| crystal | symmetry | case | theory | remark | defect formation enthalpy with the Fermi energy at midgap [eV] | preferred defect charge q with the electron chemical potential at mid-gap [e] | formation energy at the VBM for charge state +1 [eV] |
|---|---|---|---|---|---|---|---|
| β-Ga2O3 | C2/m | Ge on Ga's site, on the 4i site with 4 O neighbours at a mean 1.85 Å, with the pure elements as reservoirs | HSE06 | not checked against measurements | -0.01 | 1 | -2.12 |